Ta-Ga-Ag compound Ta2Ga3Ag3 in P-4m2, tetragonal | rSCAN (remark: doubtful: it includes the strain energy of another functional's geometry) | energy of mixing from TaGa3 and TaAg3 in the I4/mmm structure 144.1 meV/atom
Ta-Ga-Ag compound TaGa2Ag in Fmmm, orthorhombic | DFT (PBE) (remark: doubtful: the cell and its end members may not have kept one structure) | energy of mixing from TaGa3 and TaAg3 in the I4/mmm structure 197.1 meV/atom